{"formula": "orthorhombic ZnGaON", "sg": "Pmc21, No. 26", "xc": "DFT-HSE06", "calculated minimum direct energy gap [eV]": 1.82, "calculated band gap with SOC [eV]": 1.79}
{"formula": "triclinic ordered Mg0.875Zn0.125GeAs1.5P0.5", "sg": "P1, No. 1", "xc": "r²SCANh", "V/N [Å³/atom]": 23.6}